Simulation summary

With DD-PBE0 on r²SCAN+rVV10 geometries, we obtain for a (001) superlattice of rutile TiO2 and SnO2 (1 and 1 cation planes in turn, stress-free, space group Cmm2) (remark: not checked against measurements) a calculated band gap of 3.62 eV.

With r²SCAN+rVV10, we obtain for the tetragonal polymorph of ZrO$_2$ (P42/nmc) with germanium replacing 9.38% of the host cations (stress-free, one quasi-random Zr29Ge3O64 cell) (remark: not checked against measurements) a calculated band gap (counting any defect levels) of 4.61 eV.

Calculations on AlN (wurtzite), Ca content 25% and Hf content 25% of cation sites (stress-free, one quasi-random Al24Ca12Hf12N48 cell, lowest unconstrained path found for polarization reversal in 48 formula units) with HSE06 on r²SCAN+rVV10 geometries yield a calculated band gap (at the transition state) of 2.54 eV.

With HSE06 on r²SCAN+rVV10 geometries, we obtain for polar o-ZrO$_2$ with 6.25% of the cations replaced by Al and 1.56% of the O sites left vacant as compensation (stress-free, one quasi-random Zr30Al2O63 cell, uniform polarization reversal with oxygen crossing the cation planes, through Pbcm) a calculated band gap (at the transition state) of 4.91 eV.

Calculations on tetragonal (P42/nmc) ZrO$_2$ co-doped with 6.25 at.% Ga and 6.25 at.% V (cation basis) (stress-free, one quasi-random Zr28Ga2V2O64 cell) with hybrid DFT (HSE06) (remark: not checked against measurements; the tetragonal cell is distorted, and is tetragonal only on average) yield a calculated band gap (counting any defect levels) of 4.26 eV.

Calculations on the 180° domain wall parallel to (10$\bar{1}$0) in CdS (wurtzite, P6_3mc) (the zigzag inversion boundary IDB*, at -3% biaxial strain across the polar axis) with r²SCAN+rVV10 (remark: not checked against measurements; small changes of the gap are unreliable) yield a calculated band gap (of a single domain, on the supercell's k-mesh) of 1.51 eV, a calculated band gap (with the walls, on the supercell's k-mesh) of 1.54 eV, a valence band edge relative to a single domain's of 0.02 eV and a conduction band edge relative to a single domain's of 0.05 eV.

With HSE06 on r²SCAN+rVV10 geometries, we obtain for Si-doped Pbcn HfO$_2$ (6.25 cat.% Si) (clamped to the polar phase's (001) plane at -3% biaxial strain, in its own lowest orientation, one quasi-random Hf30Si2O64 cell) (remark: not checked against measurements) a calculated band gap (counting any defect levels) of 6.29 eV.

Calculations on TiO$_2$ (anatase, 8 f.u. cell, 2 Sn in place of Ti) (one quasi-random cell, stress-free, space group C2/m) with DD-PBE0 on r²SCAN+rVV10 geometries (remark: not checked against measurements) yield a calculated band gap of 3.84 eV.

With r²SCAN+rVV10, we obtain for monoclinic (P21/c) ZrO$_2$ with Sc on 3.12% of cation sites and Cl on 1.56% of anion sites (stress-free, one quasi-random Zr31ScO63Cl cell) (remark: not checked against measurements) a calculated band gap (counting any defect levels) of 4.23 eV.

With r²SCAN+rVV10, we obtain for the 180° domain wall parallel to (21$\bar{3}$0) in AlN (wurtzite, P6_3mc) (an IDB* with a kink every 2½ cells, whose step moves those kinks, at -3% biaxial strain across the polar axis) (remark: not checked against measurements; small changes of the gap are unreliable) a calculated band gap (of a single domain, on the supercell's k-mesh) of 5.31 eV, a calculated band gap (with the walls, on the supercell's k-mesh) of 5.33 eV, a valence band edge relative to a single domain's of -0.03 eV and a conduction band edge relative to a single domain's of -0.01 eV.

With HSE06 on r²SCAN+rVV10 geometries, we obtain for polar orthorhombic (Pca21) ZrO$_2$ with Y on 6.25% of the cation sites and Nb on 6.25% of the cation sites (clamped to the polar phase's (001) plane at -2% biaxial strain, in its own lowest orientation, one quasi-random Zr28Y2Nb2O64 cell) (remark: not checked against measurements) a calculated band gap (counting any defect levels) of 4.69 eV.

Calculations on Te-doped Pbcn Hf$_{0.5}$Zr$_{0.5}$O$_2$ (3.12 cat.% Te) (stress-free, one quasi-random Zr16Hf15TeO64 cell) with HSE06 on r²SCAN+rVV10 geometries (remark: not checked against measurements) yield a calculated band gap (counting any defect levels) of 4.61 eV.

With DD-PBE0 on r²SCAN+rVV10 geometries, we obtain for perovskite-type SrTiO$_3$ in which zirconium replaces 1 of the titanium atoms in 4 formula units ((111) film clamped to the lattice of SrRuO3, space group P1) (remark: not checked against measurements; for one orientation of the dopants) a calculated band gap of 3.72 eV.

Calculations on polar o-Hf$_{0.5}$Zr$_{0.5}$O$_2$ with 3.12% of the cations replaced by Ca and 1.56% of the O sites left vacant as compensation ((111) film at -3% biaxial strain, one quasi-random Zr16Hf15CaO63 cell) with DFT (LDA) (remark: not checked against measurements) yield a calculated band gap (counting any defect levels) of 3.61 eV.

With DFT-PBEsol, we obtain for wurtzite GaN with Lu on 16.7% of the cation sites ((0001) film at +3% biaxial strain, one quasi-random Ga40Lu8N48 cell) (remark: the same calculation in HSE06 missed its lab check) a calculated band gap (counting any defect levels) of 1.52 eV.

With r²SCAN+rVV10, we obtain for AlN (wurtzite), Mg content 8.33% and Si content 8.33% of cation sites ((0001) film at -1% biaxial strain, one quasi-random Al40Mg4Si4N48 cell) (remark: the same calculation in HSE06 missed its lab check) a calculated band gap (counting any defect levels) of 4.32 eV.

Calculations on a (110)-oriented TiO$_2$/SnO$_2$ superlattice in the rutile structure (1 and 3 cation planes in turn, stress-free, space group Pm) with r²SCAN+rVV10 (remark: not checked against measurements) yield a calculated band gap of 2.21 eV.

With DFT (r2SCAN), we obtain for O-deficient, Mg-doped monoclinic Hf$_{0.5}$Zr$_{0.5}$O$_2$ (P21/c), 6.25% of cation sites holding Mg and 3.12% of O sites empty for charge neutrality (clamped to the polar phase's (001) plane at 0% biaxial strain, in its own lowest orientation, one quasi-random Hf15Zr15Mg2O62 cell) (remark: not checked against measurements) a calculated band gap (counting any defect levels) of 4.18 eV.

With HSE06 on r²SCAN+rVV10 geometries, we obtain for 3.12 cat.% La + 3.12 cat.% Ga co-doped tetragonal ZrO$_2$ (P42/nmc) with compensating O vacancies on 1.56% of O sites (stress-free, one quasi-random Zr30LaGaO63 cell) (remark: not checked against measurements) a calculated band gap (counting any defect levels) of 5.57 eV.

Calculations on the perovskite polymorph of BaTiO$_3$ ((001) film at -2% biaxial strain, space group P4mm) with DFT (LDA) (remark: not checked against measurements) yield a calculated band gap of 1.86 eV.

With HSE06 on r²SCAN+rVV10 geometries, we obtain for antipolar Pbca-ZrO$_2$ with 6.25% of the host cations replaced by silicon (clamped to the polar phase's (111) plane at -1% biaxial strain, in its own lowest orientation, one quasi-random Zr30Si2O64 cell) (remark: not checked against measurements) a calculated band gap (counting any defect levels) of 5.10 eV.

With HSE06 on r²SCAN+rVV10 geometries, we obtain for the 180° polarization domain wall on the (010) plane of orthorhombic ZrO$_2$ (space group No. 29, Pca2_1) (with the tetragonal pattern kept and the polar layers shifted by half a cell, strained across the polar axis by -3% along a and 0% along b) (remark: not checked against measurements) a calculated band gap (of a single domain, on the supercell's k-mesh) of 5.57 eV, a calculated band gap (with the walls, on the supercell's k-mesh) of 5.47 eV, a valence band edge relative to a single domain's of 0.06 eV and a conduction band edge relative to a single domain's of -0.03 eV.

With HSE06 on r²SCAN+rVV10 geometries, we obtain for polar orthorhombic (Pca21) ZrO2 with Gd on 6.25% of the cation sites and compensating vacancies on 1.56% of the O sites ((001) film at -1% biaxial strain, one quasi-random Zr30Gd2O63 cell, uniform polarization reversal with oxygen crossing the cation planes, through Pbcm) (remark: 4f levels left out) a calculated band gap (at the transition state) of 4.64 eV.

With DFT-PBEsol, we obtain for P21/c-phase ZrO$_2$ doped with niobium (12.5% of cation sites), charge-balanced by cation vacancies (3.12% of cation sites) (stress-free, one quasi-random Zr27Nb4O64 cell) (remark: not checked against measurements) a calculated band gap (counting any defect levels) of 3.08 eV.